DFT results

## Hf4RhPd (space group P4/mmm, tetragonal)
PET-MAD-S 1.6 (machine-learned potential) results
volume: 19.0 Å³/atom